At the SevenNet-l3i5 (machine-learned potential) level, a (10-10) slab of Ti5Co in P63/mmc (9.4 Å thick layer) shows a γ_surf of 1.08 J m-2. According to HSE06 hybrid DFT, a neutral interstitial nitrogen atom (N(i)) in TaW2 in I4/mmm (supercell size: 27 atoms) has a DOS near EF (about ±0.4 eV) of 0.269 states/eV per atom. According to r2SCAN+SOC, substitutional zirconium on the lanthanum site (Zr(La)) (site 3 of 3) in BaLa5Sb6 in C2/m (1 in every 15 substituted) has a DOS near EF (about ±0.4 eV) of 0.352 states/eV per atom. At the SG4 level, a (100) slab of Au2Zn3 in Fdd2 (4.6 Å thick layer) shows a DOS near EF (about ±0.2 eV) of 0.378 states/eV per atom. According to GGA-PBEsol, La2Ag3Cu in Pmm2 has a bulk elastic modulus of 66 GPa. According to r2SCAN meta-GGA, a neutral silver antisite on the yttrium site (Ag(Y)) in SrYAgSTe2 in Cmcm (relative to the pure elements, supercell of 36 atoms) has a defect formation energy of 5.69 eV. At the HSE06 hybrid DFT level, a (100) slab of Ag7Al3 in P-1 (7.8 Å thick layer) (remark: doubtful) shows a DOS near EF (about ±0.2 eV) of 0.213 states/eV per atom. According to r2SCAN+rVV10, substitutional nickel on the gold site (Ni(Au)) in Au2Cu3 in P4/m (1 in every 12 substituted) has a DOS near EF (about ±0.4 eV) of 0.284 states/eV per atom. At the HISS+SOC level, a (010) slab of YScTe3 in P21/m (4.2 Å thick layer) (remark: doubtful: it includes the strain energy of another functional's geometry) shows a γ_surf of 0.40 J m-2. According to DFT-LDA, Ba2LiAg3In4 in P-4m2 has a DOS near EF (about ±0.4 eV) of 0.676 states/eV per atom. At the r2SCAN meta-GGA level, the (001) surface of LaAu in Pnma (11.8 Å film) shows a WF of 2.71 eV. At the HSE06 hybrid DFT level, a neutral sodium antisite on the palladium site (Na(Pd)) in NaLuPd6O8 in Pm-3 (relative to the pure elements, supercell of 32 atoms) (remark: doubtful: it includes the strain energy of another functional's geometry) shows a defect formation energy of -0.80 eV. At the r2SCAN meta-GGA level, SnTaO3 in C2 shows a calculated occupied-unoccupied gap of 0.000 eV. At the r2SCAN meta-GGA level, Zr7C2N5 in P-1 shows a DOS near EF (about ±0.4 eV) of 0.287 states/eV per atom. At the r2SCAN+D3(BJ) level, a neutral interstitial argon atom (Ar(i)) in CaWO4 (calcium tungstate) in P2/c (relative to the pure elements, supercell of 24 atoms) shows a defect formation energy of 5.59 eV. According to r2SCAN meta-GGA, substitutional gold on the zinc site (Au(Zn)) in Zr5ZnSn3 in P63/mcm (1 in every 4 substituted) has a substitution energy of -0.06 eV. According to rMS-RPBEl, a (110) film of TaCuZn2 (about 8 Å thick) has a WF of 4.21 eV. According to GGA-PBEsol, NaAu3TiTe4 in P-43m has a single-crystal elastic constant C44 of 3.01 GPa and a Poisson's ratio νH in the Hill approximation of 0.442. According to WC, substitutional manganese on the iron site (Mn(Fe)) (site 6 of 6) in Fe6Co4PdNi in P4mm (x_Mn = 16.7%) has a DOS near EF (about ±0.4 eV) of 0.952 states/eV per atom, a spin polarisation of the electronic states near the Fermi level of -41.81 %, a net μ_spin per cell of 24.6 μ_B and a maximum atom-resolved spin moment of 2.950 μ_B. According to rVV10, a 2D slab of TeSe2 in C2/m (2L) has an IP of 5.16 eV. At the MACE-MPA-0+D3(BJ) (machine-learned potential) level, Al3Ga5As7Sb in Pm shows an atomic volume of 23.5 A^3/atom. According to optB86b-vdW, substitutional antimony on the selenium site (Sb(Se)) (site 2 of 6) in HfZr3Se6Te2 in P3m1 (1 in every 24 substituted) has a DOS near EF (about ±0.4 eV) of 0.235 states/eV per atom. At the HSE12s level, a neutral sulfur antisite on the selenium site (S(Se)) (site 2 of 9) in Ta4MoSSe9 in R3m (supercell size: 45 atoms) shows a DOS near EF (about ±0.4 eV) of 0.461 states/eV per atom. At the WC level, substitutional potassium on the strontium site (K(Sr)) in SrAu4In in F-43m (x_K = 25%) (remark: doubtful: the k-mesh, or the interpolation on it, may be too coarse) shows a R(589 nm) of 69.89 %, an index of refraction n for 589 nm light of 1.695 and an extinction coefficient κ (λ = 589 nm) of 3.906.